Calculated properties

Task: estimate the r²SCAN+rVV10 result for F5HPb2 (Cmcm, #63).
Answer: formation energy -2.25 eV/atom